Calculated properties

gaseous MoEtCl4, name: tetrachloro(ethyl)molybdenum; ωB97X-D3(BJ); distance from the molybdenum centre to a ligand carbon atom: 2.106 Å; shortest distance from the central molybdenum atom to a ligand chlorine atom: 2.230 Å; max. central atom-ligand distance d(Mo-Cl): 2.288 Å; minimum C-Mo-Cl angle: 83 degrees; largest C–Mo–Cl bond angle: 129 degrees; minimum Cl-Mo-Cl angle: 90 degrees
supported Au_3 cluster on bare ZrN(100), energetically preferred flat adsorption geometry; r2SCAN+rVV10; shortest intracluster Au–Au distance: 2.85 Å; shortest bond length to surface Zr: 2.73 Å; cluster charge by Bader (QTAIM) partitioning: -1.90 e; net spin magnetization of the cluster by Hirshfeld partitioning: 0.0 Bohr magnetons; adhesion energy of the cluster to the support, without cluster relaxation energy (positive = attractive): 7.50 eV
clean (110) surface of RuAl, surface Ru atom (bonded to 6 Al and 4 Ru, and to C and Si of the adsorbate; 0.3 Å above the adsorbate-free surface's top heavy atom) beside reacted SiMe3(NHSiMe3) (split into C5H16NSi2 (on Ru) and CH3 (on Ru)), adsorption density 1.00 nm⁻²; RPBE ΔSCF on r2SCAN+rVV10 geometries (remark: its lab check passed, but had no case like this; other products may be lower); ΔEB(Ru 3d5/2) relative to the substrate line: 0.38 eV
one zinc atom incorporated on the tantalum sublattice of Al₃Ta at 1.3 Å below the aluminum-terminated (110) face, zinc relaxes away from the ideal site; rev-vdW-DF2 (remark: this method missed its lab check on pure metals); formation energy of substitutional Zn on the Ta site (referenced to the elemental solids): 1.29 eV; segregation energy ΔE_seg referenced to a like site 4.0 Å beneath the surface (negative values favour this site): -0.49 eV
monoclinic (P21/c) Hf0.5Zr0.5O2 with Si on 6.25% of the cation sites, clamped to the polar phase's (111) plane at +2% biaxial strain, in its own lowest orientation, one quasi-random Hf15Zr15Si2O64 cell; r2SCAN+rVV10; ECN of O: 3.1; mean bond distance of O to its bonded neighbours: 2.084 Å
monoclinic HfO₂ (P2₁/c), Ti_Hf-Va_O associate, charge -2, spin 1, on the O site with 4 Hf at a mean 2.20 Å, about C1 symmetry, nucleus: Hf with 6 O at 2.05 to 2.26 Å, 3.25 Å from the atom with the most spin; HSE06 (remark: hardly checked against measurements for such a metal; the isotropic part lacks core polarization); principal component of A(¹⁷⁷Hf) with the smallest absolute value: -6.44 MHz; ¹⁷⁷Hf HFC principal value Aii (second largest in magnitude): -8.93 MHz; ¹⁷⁷Hf principal hyperfine coupling constant (largest in magnitude): -9.10 MHz
C (Fd-3m), Bi_C defect, +1 charge state, 1 × 10²⁰ defects per cm³, excluding phonon scattering by free carriers; HSE06 (partly with r2SCAN force constants) + T-matrix and Boltzmann transport (remark: the same calculation in r2SCAN missed its lab check on dopants that give free carriers; from a small supercell, whose images affect the defect strongly); mean phonon-defect scattering rate at 4 THz (force-constant perturbation only): 0.22 ns⁻¹; mean phonon-defect scattering rate at 6 THz (force-constant perturbation only): 1.2 ns⁻¹; mean phonon-defect scattering rate at 8 THz (force-constant perturbation only): 4.2 ns⁻¹; mean phonon-defect scattering rate at 12 THz (force-constant perturbation only): 38 ns⁻¹; mean phonon-defect scattering rate at 16 THz (force-constant perturbation only): 180 ns⁻¹; mean phonon-defect scattering rate at 24 THz (force-constant perturbation only): 100 ns⁻¹
otherwise chlorine-terminated Si(001)-2×1 surface, reaction SiF4(g) → SiF3* + F* (dissociative adsorption) at the two atoms of one dimer (bare Si and bare Si), A_cell = 2.36 nm²; HSE06-D3(BJ)//r2SCAN+rVV10 with a ωB97M-V cluster correction (remark: not checked against measurements); binding energy of the reactant to the surface (negative if bound): -0.37 eV; relative energy of the product (non-interacting reactants taken as zero): -1.78 eV
SiH(NMe2)3 adsorbed on bare Cu2O(111), coverage 0.81 per nm², reacted: split into SiC6H18N3 (on Cu and O) and OH (with O from the surface, unbound), 1 Si-H bond opened; rev-vdW-DF2//r2SCAN+rVV10 (remark: not checked against measurements; other products may be lower); adsorption energy of the reacted state relative to the gas-phase molecule (negative if exothermic): -2.54 eV
amorphous InGaZnO4 of low density (5.53 g/cm³), O atom (bonded to 1 Ga and 2 Zn; to 1 Ga and 3 Zn without the defect; 3.40 Å from the defect) at interstitial H (charge +1; as a hydroxyl; nearest metals Zn at 2.4 Å, Zn at 2.4 Å, Zn at 2.4 Å, Ga at 2.4 Å and In at 2.7 Å); r2SCAN (remark: such values missed their lab check; a learned potential made the glass); ¹⁷O NMR quadrupolar coupling parameter C_Q: 3.86 MHz; asymmetry parameter of the nuclear quadrupole interaction: 0.34
H₂O₂ on freestanding 1L-MoS₂, intact molecule, surface coverage 0.72 nm^-2; rev-vdW-DF2//r2SCAN+rVV10 (remark: not checked against measurements); ΔE_ads (negative means binding): -0.20 eV
bare TiN(100), reaction WF6 → WF5* + F* at a full inhibitor layer of aniline (bound by aniline → C6H6N* + ½ H2; 4.5 per nm²), 1.78 nm² cell, gas at 10 Pa; transition-state theory on optB88-vdW//r2SCAN+rVV10 (remark: not checked against measurements; from a constrained structure, not a true saddle; other bonds change too; the top may be a constrained point on the way into the layer; with estimated vibrations); log10 of the back-reaction rate constant in s⁻¹ at 400 °C: -4.6